Task: estimate the r2SCAN result for a Zn atom (with a share of the trapped electrons; neighbours O at 2.00, 2.05 and 2.08 Å; nearest metal Ga at 2.42 Å; 2.46 Å from the defect) at interstitial H (charge -1; as a hydroxyl; nearest metals Zn at 2.5 Å, In at 2.6 Å, In at 2.7 Å, In at 2.7 Å and In at 2.7 Å) in amorphous phase of InGaZnO<sub>4</sub> (3 K/ps quench) (remark: not checked against measurements; a learned potential made the glass; metals trap two of the electrons, and in HSE06 such forms are almost never as stable as charge +1; includes a lasting rearrangement of the glass; without the cell's charged background, about 0.2 eV higher per unit of positive charge; with the core hole its sign may differ).
Answer: initial-state Zn 1s binding-energy shift (relative to its element's mean in the defect-free film) 0.51 eV and initial-state Zn 1s binding-energy shift (relative to the same atom without the defect) 0.63 eV

Q: What does r2SCAN ΔSCF on r2SCAN+rVV10 geometries give for an O atom (bonded to H and C; accepting an H bond from O, donating 2 H bonds to O) of intact adsorbed 2,2,6,6-tetramethyl-3,5-heptanedione (enol) on Al<sub>2</sub>O<sub>3</sub> (amorphous, 7.2 surface OH per nm²) (surface coverage 0.45 nm⁻²) (remark: its lab check passed, but had no case like this; one small patch, and a learned potential made the glass; the surface is metastable, as it has a lower form)?
A: The core-level O 1s binding energy (from the vacuum level of the adsorbate-free surface, calibrated to one measured line) is 538.92 eV, the core-level O 1s binding-energy shift (relative to the substrate's own line) is 2.89 eV, the initial-state part of the O 1s shift (relative to the substrate's own line) is 2.64 eV and the final-state (screening) part of the O 1s shift (relative to the substrate's own line) is 0.25 eV.

Q: What does DD-PBE0 on r2SCAN geometries give for an Rh atom inserted into amorphous Ta<sub>2</sub>O<sub>5</sub> (charge state 0, averaged over the lowest-energy site in each cell) (remark: not checked against measurements; a learned potential made the glass)?
A: The solution energy (against a free Rh atom) is -2.29 eV.

Q: What does DD-PBE0 on HSE06 geometries give for N in an interstitial position next to Hf-site Nb in monoclinic hafnium oxide (P2<sub>1</sub>/c) (charge +1, spin 1/2, about C1 symmetry, nucleus: O with 4 Hf at 2.13 to 2.29 Å, 2.79 Å from the atom with the most spin) (remark: this charge is never the stable one)?
A: The isotropic ¹⁷O hyperfine coupling a is -5.56 MHz, the axial ¹⁷O hyperfine coupling b (A∥ = a + 2b) is -2.20 MHz, the quadrupole coupling eQVzz/h of ¹⁷O is -0.80 MHz and the net spin on the atom (in its Voronoi cell) is 0.012 electrons.

Task: estimate the PBEsol on HSE06 geometries result for F in an interstitial position next to Ga-site B in gallium nitride (charge 0, spin 1/2, about Cs symmetry, nucleus: F with 1 B at 1.38 Å, part of the defect, 2.0 Å from the atom with the most spin) (remark: in a test radical the isotropic part was over 25% off the all-electron value).
Answer: isotropic ¹⁹F hyperfine coupling a 934 MHz and axial ¹⁹F hyperfine coupling b (A∥ = a + 2b) 115 MHz

Task: estimate the binary-encounter-Bethe (BEB) theory on Hartree-Fock orbitals with an ωB97M-V threshold result for gaseous CoCl2(OH2) (name: aquadichlorocobalt) (remark: not checked against measurements).
Answer: total electron-impact ionization cross section at 12 eV 0.135 Å² and total electron-impact ionization cross section at 15 eV 1.68 Å²

Q: What does DD-r2SCAN give for a Si interstitial next to a substitutional B atom in silicon (spin state with total moment 1 μB for defect charge 0 and 0 μB for defect charge -1) (remark: one charge is never the lowest (negative U))?
A: The mass-weighted displacement ΔQ between the charge states (0/-1) is 2.10 amu^½ Å and the largest displacement of an atom between the charge states (0/-1) is 0.25 Å.

Q: What does HSE06 give for Pt in an interstitial position in α-quartz germanium dioxide (at the lowest point of the migration energy curve) (remark: a rival form or path lies close; not checked against measurements)?
A: The lowest principal value of the elastic dipole (positive if it expands the crystal) (charge +2, Fermi level at the valence band top) is -3.0 eV, the middle principal value of the elastic dipole (positive if it expands the crystal) (charge +2, Fermi level at the valence band top) is 0.7 eV and the highest principal value of the elastic dipole (positive if it expands the crystal) (charge +2, Fermi level at the valence band top) is 4.8 eV.

Q: What does rev-vdW-DF2 give for Sc in place of one Cu atom 2.1 Å below the Cu(111) surface (remark: this method missed its lab check on pure metals)?
A: The substitution energy (Sc taken from solid Sc, Cu returned to solid Cu) is -0.34 eV and the segregation energy (from the like site 4.1 Å deep, negative if this site is favored) is -0.12 eV.

Task: estimate the HSE06 result for Ga-site Zn next to O-site F in β-gallium oxide (C2/m) (charge +1, spin 1/2, on the Ga site with 4 O at a mean 1.84 Å and the O site with 3 Ga at a mean 1.91 Å, about C1 symmetry, nucleus: Ga with 4 O at 1.82 to 1.90 Å, 1.9 Å from the atom with the most spin) (remark: the isotropic part lacks core polarization).
Answer: principal ⁶⁹Ga hyperfine value (smallest in size) -59.1 MHz, principal ⁶⁹Ga hyperfine value (middle in size) -60.5 MHz and principal ⁶⁹Ga hyperfine value (largest in size) -62.7 MHz

Task: estimate the RPBE//rev-vdW-DF2 result for the reaction AlH3(N(CH3)3)* → AlH2(N(CH3)3)* + H* on Mo(110) precovered with 2.3 acac per nm² (1.75 nm² cell, acac: acetylacetonate) (remark: it may split as it lands; the layer has a lower arrangement that the search missed).
Answer: activation barrier from the adsorbed reactant 0.08 eV

Q: What does harmonic transition-state theory on rev-vdW-DF2 give for Ni(tmeda)Cl<sub>2</sub>* + B* → Ni(tmeda)Cl* + BCl* on Ni(111) (tmeda: tetramethylethylenediamine) (remark: this method missed its lab check on barriers; the path may rise further; only an estimate, as no saddle converged)?
A: The log10 of the forward rate constant in s⁻¹ (200 °C, per site at unit coverages) is 11.2, the log10 of the forward rate constant in s⁻¹ (300 °C, per site at unit coverages) is 11.3, the log10 of the forward rate constant in s⁻¹ (400 °C, per site at unit coverages) is 11.4 and the log10 of the backward rate constant in s⁻¹ (300 °C, per site at unit coverages) is -2.8.

Task: estimate the r2SCAN with HSE06 band edges result for Au in an interstitial position in hafnon (hafnium silicate) (chemical potentials referenced to the elemental phases) (remark: a lower state may be missing; not checked against measurements).
Answer: formation energy with Fermi level in mid gap 7.16 eV and most stable charge with Fermi level in mid gap 1 e

Q: What does LDA give for a bilayer of PtSSe (Se-Pt-S from the bottom) on H-MoTe2 in AbA CaB stacking (sites lettered from the bottom, anions in capitals, strained to a common lattice) (remark: not checked against measurements)?
A: The energy relative to AbA BcA stacking is 4.27 meV per unit cell, the interlayer spacing between the facing atomic planes is 3.093 Å, the electrostatic potential step (vacuum above minus below) is -762.8 mV, the interlayer shear mode of rigid layers is 18.1 cm-1 and the interlayer breathing mode of rigid layers is 26.8 cm-1.

Task: estimate the LDA on rescaled PBEsol geometries result for a (375)-oriented nickel disilicide surface (fluorite-type, no reconstruction, stepped surface with (111) terraces ending in a full Si-Ni-Si layer, edge termination ranked most stable by PBEsol at the midpoint of the chemical potential range, minimum coordination number 5 (on Si), 1 extra Si atom per period with respect to the crystal and its terraces) (remark: not checked against measurements).
Answer: work function 4.9 eV

Q: What does transition-state theory on RPBE with PBEsol's prefactor give for Ir/Hf(0001) (single adatom) (remark: the same calculation in r2SCAN+rVV10 missed its lab check on barriers; the slab's magnetism may be an artefact)?
A: The rate per path of hopping in the easiest direction (25 °C) is 740000 s⁻¹, the rate per path of hopping in the easiest direction (100 °C) is 1.5e+07 s⁻¹, the rate per path of hopping in the easiest direction (250 °C) is 4.8e+08 s⁻¹ and the rate per path of hopping in the easiest direction (400 °C) is 3.2e+09 s⁻¹.